RPBE//rev-vdW-DF2 gives the reaction Rh(CH2CHCHCH2)(Cp)* → Rh(CH2CHCCH2)(Cp)* + H* on Rh(211) precovered with 11.2 H per nm² (1.78 nm² cell) (remark: it binds differently on the clean surface) an energy of the transition state less that on the clean surface, both relative to the gas of 0.68 eV.
PBE0-D3(BJ)//ωB97X-D3(BJ) predicts that the gas-phase dissociative electron attachment e⁻ + RuF(CO) → Ru(CO) + F⁻ (remark: not checked against measurements) has a thermochemical threshold energy at 0 K of 1.04 eV.
r2SCAN predicts that Si2 Ti1 in Fddd, orthorhombic (C54-type structure, setting with b < a < c, [101] tensile loading, remaining stresses relaxed to zero) has a Young's modulus (at small strain) of 223 GPa.
r2SCAN predicts that the Sc vacancy on Al/Sc-terminated C15 Al2Sc(110) (most stable termination, unreconstructed) (remark: this method missed its lab check on pure metals' adatoms; uses lower magnetic states in which it wasn't relaxed; this ideal face wouldn't be stable in equilibrium) has a migration barrier (along [-110]) of 1.04 eV and an activation energy of diffusion, formation plus migration (along [-110], stoichiometric crystal at 300 °C) of 1.48 eV.
transition-state theory on r2SCAN+rVV10 predicts that one CO molecule in phosphosilicate glass (PSG) with P:Si = 1:8 (Si32P4O74 model) (diffusion bottleneck of a single cell, in an Si8O8 ring, centered 1.76 Å from the closest atom of the guest-free glass, closest contact d(C–O) = 2.41 Å) (remark: not checked against measurements; the glass is a bond-switching model; uncertain by an order of magnitude or more; a real film may be far more permeable) has a log10 of the permeability in mol/(m s Pa) (that cell's, dilute gas, 25 °C) of -33.8, a log10 of the permeability in mol/(m s Pa) (that cell's, dilute gas, 200 °C) of -26.9, a log10 of the permeability in mol/(m s Pa) (that cell's, dilute gas, 400 °C) of -23.4 and a log10 of the permeability in mol/(m s Pa) (that cell's, dilute gas, 900 °C) of -19.7.
r2SCAN+rVV10 gives the reaction GeH2(g) + H* → GeH3* (insertion in a surface bond) at a surface Si atom at a step's edge on H-covered Si(001)-2×1 with unrebonded SB steps (4.73 nm² cell) a length of the new Ge-Si bond in the product of 2.39 Å and a length of the new Ge-H bond in the product of 1.52 Å.
scalar-relativistic r2SCAN gives an isolated neutral Ge–Tc atom pair (lowest-energy state found, μ > 0 for Tc(δ+) polarity) a dipole moment (0.7 Å apart) of 0.09 D, a dipole moment (0.8 Å apart) of 0.02 D, a dipole moment (0.9 Å apart) of -0.24 D, a dipole moment (1 Å apart) of -0.43 D, a dipole moment (1.1 Å apart) of -0.14 D and a dipole moment (1.2 Å apart) of 1.08 D.
optB88-vdW//rev-vdW-DF2 gives the reaction HCOOH* + I* → HCOO* + HI* on Mo(321) (remark: the same calculation in rev-vdW-DF2 missed its lab check) an activation barrier from the separately adsorbed reactants of 1.14 eV.